Calculated properties

According to HSE, an H-occupied O vacancy in amorphous Ga-Zn oxide with Ga:Zn = 1:2 (site neighbors: 1 × Ga and 2 × Zn, 4-site mean, Fermi level: CBM, references: ½O2, ½H2) (remark: a learned potential made the glass; not checked against measurements) has a defect formation energy E^f[X^q] for q = +1 of 3.70 eV.

At the LAK on r2SCAN geometries level, an In atom (neighbours O at 2.12, 2.13, 2.14 and 2.16 Å; nearest metal Zn at 2.77 Å; 2.59 Å from the defect) at an O vacancy holding one H (charge 0; as H on metal; the missing O was bonded to 1 In, 1 Ga and 2 Zn; nearest metals Ga at 1.6 Å, Zn at 1.9 Å, In at 2.6 Å, Zn at 2.6 Å and Zn at 3.6 Å) in amorphous multicomponent oxide with In, Ga and Zn cations in a mole ratio of 1:3:2 (remark: a learned potential made the glass; it may ionize in a larger cell; this form is never the stable one in HSE06) shows a s-channel spin population in the atom's projector augmented-wave sphere of 0.063 electrons, a p-orbital spin population in the atom's PAW sphere of 0.053 electrons and a d-projected spin population within the atomic PAW sphere of 0.012 electrons.

At the CCSD(T)//ωB97X-D3(BJ) level, the dipolar dissociation (DD) channel e⁻ + GeHBr3 → H⁻ + [GeBr3]⁺ + e⁻ (gas phase) (remark: not checked against measurements) shows a thermodynamic energy threshold E_thr at 0 K of 10.57 eV.

According to r2SCAN+rVV10 on r2SCAN geometries, one impact of a neutral 25 eV F atom on bare W(110) (incident along the normal, on a line that passes 0.87 Å from W at the top and 0.84 Å from W 2.1 Å below the top, slab at 0 K, at the moment of the greatest force on the projectile) (remark: not checked against measurements; one trajectory, not a mean) has a potential energy relative to the slab at rest and the projectile at infinity of 12.57 eV.

At the CCSD(T)//PBE0-D3(BJ) level, the gas-phase reaction WCl5 + SiH4 → WHCl4 + SiH3Cl (remark: not checked against measurements; spin-orbit coupling is treated only roughly) shows a reaction enthalpy ΔHr at T = 298 K of 4.6 kJ mol⁻¹.

At the r2SCAN+rVV10 level, a Si atom (in Br3Si; bonded to 3 Br, and to Ni of the surface) of reacted SiBr4 (split into Br3Si (on Al and Ni) and Br (on Al and Ni)) on bare, unpassivated (110) NiAl (adsorbed at an areal density of 1.08/nm²) (remark: other products may be lower) shows a min. Si-Br bond distance of 2.25 Å, a longest Si–Br bond length of 2.34 Å, a r(Si_ads–Ni_surf) of 2.17 Å and a z − z(top heavy atom of the adsorbate-free surface) of 2.1 Å.

At the HSE06 ΔSCF on r2SCAN+rVV10 geometries level, a surface Al atom (bonded to 4 O, and to C of the adsorbate; 1.5 Å below the adsorbate-free surface's top heavy atom) beside intact adsorbed CH2 on amorphous Al2O3 with a surface OH density of 7.2 nm⁻² (adsorbed at an areal density of 0.90/nm²) (remark: one small patch, and a learned potential made the glass; the surface is metastable, as it has a lower form; at best metastable, as a reacted form is lower; a bond of the surface opens) shows an EB(Al 2p3/2) − EB(substrate Al 2p3/2) of 0.21 eV.

At the ωB97M-V/C-PCM//B3LYP-D4 level, the aqueous-phase hydrolysis of the Si-O linkage by H3O⁺ in the Si(OH)2F-OSiH3 cluster representing SiO2 (2 extra explicit H2O, [etchant] = 1 M, associative pathway) (remark: this method missed its lab check; the change with temperature is unreliable; probably too high, as the hydronium must stay beside the bond) shows a common logarithm of the transition-state theory (TST) rate per bond per second in 1 molar etchant at 80 °C of -1.0 and a common logarithm of the transition-state theory (TST) rate per bond per second in 1 molar etchant at 160 °C of -0.2.